First-principles data

Task: estimate the MACE-MPA-0 (machine-learned potential) result for intermetallic PdCd₂Zn [Pmm2].
Answer: E_f -0.22 eV atom⁻¹

Task: estimate the vdW-DF-C09 result for ordered Mg₀.₂₅Cd₀.₂₅Zn₀.₅O [R3m] (remark: doubtful: it includes the strain energy of another functional's geometry).
Answer: E_f -1.88 eV atom⁻¹

Q: What does DFT (PBE) give for rock-salt columbium carbide [Fm3̄m] (using the NbN cell parameters)?
A: The density of electronic states g(E) within roughly 0.2 eV on either side of the Fermi level is 0.337 states/eV per atom and the avg. Fermi velocity vF is 8.585 10⁵ m/s.

Q: What does SevenNet-l3i5 (machine-learned potential) give for the manganese nickel magnesium silicide Mn₂Ni₄MgSi [R3̄m]?
A: The single-crystal elastic constant C44 is 33.74 GPa.

Task: estimate the DFT (PBEsol) result for the strontium bismuth tantalum oxide Sr₂BiTaO₆ [Amm2] (under 1.5 GPa).
Answer: mean atomic volume 16.0 A^3/atom

Task: estimate the DFT (PBEsol) result for Ruddlesden-Popper dibarium stannate [I4/mmm] (ε_biax = +1.5% in the (001) plane).
Answer: minimum optical phonon frequency ω_min at the Γ point (imaginary modes negative) 84.79 1/cm

Q: What does DFT (PBEsol) give for ordered Mg₀.₅Cd₀.₅Cu₂SiSe₄ [Pm] (ε_biax = -1% in the (001) plane)?
A: The length of lattice vector a is 6.438 Å, the cell parameter along the b axis is 7.877 Å, the lattice parameter c is 6.816 Å, the mass density is 5.183 g/cm^3, the mean NN distance is 2.354 Å and the smallest first-neighbour distance of cadmium is 2.612 Å.

Q: What does AM05 give for L10 PtNi [P4/mmm]?
A: The mean atomic volume is 12.7 A^3/atom.